formula & symmetry & case & method & remark & result \\
\hline
zinc-blende magnesium telluride & - & temperature: 300 & hybrid DFT (HSE06) & - & phonon thermal conductivity along c at room temperature from Boltzmann transport calculations with the HSE06 hybrid functional 17.83 W m⁻¹ K⁻¹ \\
silver bismuth tungstate & C2/m & gap: own, wavelength: 589, thickness: 500 & DFT (r2SCAN) & - & calculated absorption onset offset E$_{onset}$ − E$_g$ 0.10 eV; calculated Kane energy E$_P$ of the lowest direct interband transition 0.20 eV; n(589 nm) 2.36; birefringence at a wavelength of 589 nm 0.130 \\
BaBi2O6 & P-31m & - & PBEsol, with HSE06's band energies & - & acoustic phonon contribution to electron resistivity (to the nearest 5%) 0.00 %; momentum relaxation time τ$_m$ of electrons 14 fs; μ$_n$ from full matrix elements, maximum over axes 58 cm²/(V s); n-type Seebeck coefficient magnitude predicted by that model for 10¹⁸ carriers/cm³ 360 uV/K; electron density-of-states effective mass (HSE06) 0.47 mₑ; basal-plane electron mobility (tetragonal, trigonal or hexagonal crystal) 58 cm²/(V s) \\
Th$_2$Cs$_2$S$_5$ & Cmce & - & hybrid DFT (HSE06) & - & calculated smallest valence-to-conduction band separation at the same k-point 1.98 eV \\
InMg$_2$AgSe$_4$ & Cm & (1 1 $\bar{2}$) face & DFT (r2SCAN) & - & surface energy per unit area 0.46 J/m^2 \\
La$_2$CaSb$_2$ & I4/mmm & (1 1 2) face & r2SCAN+rVV10 & - & surface energy per unit area 0.71 J/m^2 \\
Nb2V3Si4 & P21/c & (011) surface & DFT (r2SCAN) & - & work function Φ 4.06 eV \\
Pr5Ir2O12 & C2/m & - & DFT (r2SCAN) & - & bulk modulus B 149 GPa \\
yttrium oxytelluride & I4/mmm & (0 0 1) face & DFT (r2SCAN) & may be polar & surface energy per unit area 1.63 J/m^2 \\
Ag$_2$MgSr & Pnma & - & DFT (r2SCAN) & - & D$_{calc}$ 5.34 g/cm3; formation energy with respect to competing phases 34 meV per atom; E$_{coh}$ 2.53 eV per atom; electronic density of states at the Fermi level N(E$_F$) 0.43 per eV per atom \\
Au$_2$BaP$_4$ & Fddd & - & DFT (r2SCAN) & - & lattice thermal conductivity κ$_a$ at room temperature from r2SCAN BTE calculations 4.18 W m⁻¹ K⁻¹; r2SCAN lattice thermal conductivity κ$_L$ in the b direction at room temperature from the phonon Boltzmann equation 4.35 W m⁻¹ K⁻¹; κ$_L$ along c at room temperature (r2SCAN-BTE) 0.70 W m⁻¹ K⁻¹; MFP below which phonons contribute 50% of κ$_{lat}$ at room temperature (r²SCAN, BTE) 9.8 nm; κ$_L$ (avg., isotopically pure, 300 K, r2SCAN-BTE) 3.08 W m⁻¹ K⁻¹; relative weight of four-phonon processes in the scattering of heat-conducting phonons at room temperature (r2SCAN Boltzmann transport) 11.8 % \\
GaBiSe$_3$ & P2$_1$/m & - & phonons at Γ and the response to a field (r2SCAN+rVV10) & - & total (electronic + ionic) dielectric constant passed to AMSET 18.6; effective polar phonon energy 20 meV \\